We ran PBEsol on Mo2GeC (P-4m2, No. 115) and found that its density of states within about 0.2 eV of the Fermi level is 0.603 states/eV per atom and its mean Fermi velocity is 3.971 10⁵ m/s.

When Si2CGe (Pmm2, No. 25) (+4.5% [100]/[001] shear strain) is calculated with PBE, the density of states within about 0.2 eV of the Fermi level is 0.142 states/eV per atom, the energy relative to the unstrained cell is 9.679 meV/atom and the shear stress is 4.294 GPa.

We ran r2SCAN+rVV10 on ZrMoS4 (P2/m, No. 10) and found that its density of states within about 0.2 eV of the Fermi level is 0.405 states/eV per atom, its spin polarisation near the Fermi level is 42.78 % and its largest spin moment on one atom is 1.094 μB.

When LaZn5 (P6/mmm) is calculated with PBEsol, the density of states within about 0.2 eV of the Fermi level is 0.387 states/eV per atom, the Drude plasma energy (mean over directions) is 4.157 eV, the Drude plasma energy (in the basal plane) is 3.824 eV, the Drude plasma energy (along c) is 4.754 eV, the resistivity times mean free path, ρλ (mean over directions) is 16.84 10⁻¹⁶ Ω m² and the resistivity times mean free path, ρλ (in the basal plane) is 20.21 10⁻¹⁶ Ω m².

When Si5C4Ge (P3m1, No. 156) (external pressure of 8 GPa) is calculated with LDA, the density of states within about 0.2 eV of the Fermi level is 0.169 states/eV per atom.

When Ba2MnVO6 (Pmm2, No. 25) (ε_biax = +3% in the (001) plane, all other strains zero) is calculated with PBEsol, the density of states within about 0.2 eV of the Fermi level is 0.172 states/eV per atom, the spin polarisation near the Fermi level is 58.86 %, the largest spin moment on one atom is 3.113 μB and the mean in-plane stress, positive in tension is 7.115 GPa.

We ran PBEsol on TaNbCN (P3m1, No. 156) ((0001)-plane biaxial strain: +1.2%) and found that its density of states within about 0.2 eV of the Fermi level is 0.426 states/eV per atom, its mean Fermi velocity is 4.587 10⁵ m/s, its energy relative to the unstrained cell is 6.452 meV/atom and its mean in-plane stress, positive in tension is 7.951 GPa.

When HfNbCN (R3m, No. 160) is calculated with rSCAN, the density of states within about 0.2 eV of the Fermi level is 0.325 states/eV per atom and the mean Fermi velocity is 6.696 10⁵ m/s.

We ran LDA on Ni3Ir (Pmm2) and found that its density of states within about 0.2 eV of the Fermi level is 1.949 states/eV per atom, its mean Fermi velocity is 1.606 10⁵ m/s, its spin polarisation near the Fermi level is -24.67 % and its largest spin moment on one atom is 0.488 μB.

When NbMoS4 (P-6m2, No. 187) (-1% uniaxial deformation along [11-20]) is calculated with GFN1-xTB (tight binding), the density of states within about 0.2 eV of the Fermi level is 0.735 states/eV per atom, the energy relative to the unstrained cell is 0.552 meV/atom and the uniaxial stress, positive in tension is -1.202 GPa.

We ran RPBE on HfTi3Si2Ge2 (Pm, No. 6) ((001)-plane biaxial strain: -2.25%) and found that its density of states within about 0.2 eV of the Fermi level is 0.339 states/eV per atom.

When Pb2Si3C4Ge (R3m, No. 160) (lattice fixed to that of Sn2Si3C4Ge) is calculated with rev-vdW-DF2, the density of states within about 0.2 eV of the Fermi level is 0.176 states/eV per atom.